| formula | functional | remark | lowest hopping diffusion barrier [eV] |
|---|---|---|---|
| a single Ru adatom on Cu(111) under 1.5% of biaxial tension | DFT-PBEsol | not checked against measurements | 0.018 |